Simulation summary

PBE0-D3(BJ)/SMD//B3LYP-D4 gives the aqueous cleavage of the Si-H bond of Si(GeH3)(OH)2-H (a cluster model of SiGe) by HF2⁻ (3 further explicit waters, etchant at 1 mol/L, associative path) (remark: this method missed its lab check) a ΔG of the reactant complex vs. separated reactants (25 °C) of 8.6 kJ mol⁻¹, a first transition-state Gibbs energy referenced to infinitely separated reactants (silicon–fluorine bond formation and 2 hydrogen transfers, 25 °C) of 54.0 kJ mol⁻¹, a Gibbs free energy change for forming the intermediate adduct from the separated reactants at 25 °C of 27.6 kJ mol⁻¹, a free energy of the Si–H cleavage/H-transfer transition state TS2 at 25 °C relative to the reactants at infinite separation of 50.7 kJ mol⁻¹ and a Gibbs free energy change from the separated reactants to the product complex at 25 °C of -77.6 kJ mol⁻¹.